Calculated properties

formula  space group  case  theory  remark  result  experiment
NiCu8In5  #38  -  SOGGA  -  electronic DOS in a window of about ±0.4 eV centered on the Fermi energy 0.285 states/eV per atom  -
Co2PtAl4  #12  R-3m-type order, 100% pairs of dissimilar atoms  r2SCAN  -  electronic DOS in a window of about ±0.4 eV centered on the Fermi energy 0.400 states/eV per atom  -
MnPt7  #139  -  SOGGA11  -  electronic DOS in a window of about ±0.4 eV centered on the Fermi energy 1.117 states/eV per atom; maximum site-projected spin moment 3.836 μB  -
LaCe2Sn3Bi6  C2/m  +3% uniaxial strain along [010]  r2SCAN+D3(BJ)  -  electronic DOS in a window of about ±0.4 eV centered on the Fermi energy 1.389 states/eV per atom  -
Y3TiCo8  #160  under 5 GPa  r2SCAN  doubtful: the average over energy may be far from the value at the Fermi level itself, and can even change the other way  electronic DOS in a window of about ±0.4 eV centered on the Fermi energy 0.821 states/eV per atom  -
FeF3  Pm-3m  spins up-up-down-down  LDA  -  electronic DOS in a window of about ±0.4 eV centered on the Fermi energy 0.527 states/eV per atom; maximum site-projected spin moment 3.297 μB; energy difference E − E(ferromagnetic start) 3.274 meV per Fe atom  FeF3 (pyrochlore, Fd-3m): ordered moment = 3.32 μB (for Fe, neutron diffraction)
SrCaBi6  #38  -  rMS-RPBEl  -  electronic DOS in a window of about ±0.4 eV centered on the Fermi energy 0.484 states/eV per atom  -
Ca3Fe2O4Cl2  #139  -  r2SCAN  -  electronic DOS in a window of about ±0.4 eV centered on the Fermi energy 0.180 states/eV per atom; spin polarisation in the vicinity of the Fermi level -54.37 %; maximum site-projected spin moment 3.374 μB  -
LiMgSc8Ag2Zn4  #10  -  PBEsol  -  electronic DOS in a window of about ±0.4 eV centered on the Fermi energy 0.979 states/eV per atom  -
Cu2CdSnS4  #1  -  WC  -  electronic DOS in a window of about ±0.4 eV centered on the Fermi energy 0.290 states/eV per atom  -
Hf11Ru  #71  -  vdW-DF-C09  -  electronic DOS in a window of about ±0.4 eV centered on the Fermi energy 1.066 states/eV per atom  -
MnPd2Al4  #166  ferromagnetic  HISS  -  electronic DOS in a window of about ±0.4 eV centered on the Fermi energy 0.195 states/eV per atom; spin polarisation in the vicinity of the Fermi level 26.51 %; maximum site-projected spin moment 4.069 μB  -
MnCo8Pt2Pd  #38  -  PBEsol  -  electronic DOS in a window of about ±0.4 eV centered on the Fermi energy 1.169 states/eV per atom; spin polarisation in the vicinity of the Fermi level -45.10 %; maximum site-projected spin moment 3.133 μB  -
CdGeTeO6  P-31m  -1.5% biaxial strain in the (0001) plane, other dimensions held  rev-vdW-DF2  -  electronic DOS in a window of about ±0.4 eV centered on the Fermi energy 0.579 states/eV per atom; strain energy per atom 6.638 meV atom⁻¹; ⟨σ∥⟩ (tension positive) -5.279 GPa  -
CaFeNiSi2  C2  -  OFR2  -  electronic DOS in a window of about ±0.4 eV centered on the Fermi energy 0.586 states/eV per atom  -
Ir3RuS8  #148  -  r2SCAN  -  electronic DOS in a window of about ±0.4 eV centered on the Fermi energy 0.604 states/eV per atom  -
HfZrPd12In2  #139  -  AM05  -  electronic DOS in a window of about ±0.4 eV centered on the Fermi energy 0.468 states/eV per atom  -
Nb4O5  #137  -1.2% biaxial strain parallel to (100)  r2SCAN  -  electronic DOS in a window of about ±0.4 eV centered on the Fermi energy 0.272 states/eV per atom; strain energy per atom 4.648 meV atom⁻¹; ⟨σ∥⟩ (tension positive) -5.098 GPa  -
CsCoBr3  #221  -  HLE17  not the ground state  electronic DOS in a window of about ±0.4 eV centered on the Fermi energy 1.142 states/eV per atom; spin polarisation in the vicinity of the Fermi level -56.69 %; maximum site-projected spin moment 2.362 μB  -
Fe2Rh3Ge  #164  lattice fixed to that of Fe2Co3Ge  PBEsol  -  electronic DOS in a window of about ±0.4 eV centered on the Fermi energy 0.960 states/eV per atom; spin polarisation in the vicinity of the Fermi level -50.93 %; maximum site-projected spin moment 2.742 μB  -
low-temperature orthorhombic La2CuO4  -  +3% biaxial strain parallel to (001)  PBEsol  -  electronic DOS in a window of about ±0.4 eV centered on the Fermi energy 0.146 states/eV per atom; strain energy per atom 14.49 meV atom⁻¹; ⟨σ∥⟩ (tension positive) 5.742 GPa  -
Ge5S2Se4Te4  #156  -  rev-vdW-DF2  -  electronic DOS in a window of about ±0.4 eV centered on the Fermi energy 0.506 states/eV per atom  -
Hf4MoS8Te2  #156  -  r2SCAN+rVV10  -  electronic DOS in a window of about ±0.4 eV centered on the Fermi energy 0.294 states/eV per atom; Hill shear modulus 25.41 GPa; Hill-averaged Young's modulus 61.87 GPa; elastic stiffness constant C11 130.2 GPa; elastic stiffness constant C12 24.64 GPa; elastic stiffness constant C13 9.44 GPa  -
CuAu-I-type PtMn  -  -  r2SCAN  doubtful: the run may have ended in a false, metastable or unconverged electronic or spin state  electronic DOS in a window of about ±0.4 eV centered on the Fermi energy 0.361 states/eV per atom; maximum site-projected spin moment 3.892 μB  ordered moment = 4.3 μB (for Mn, neutron diffraction)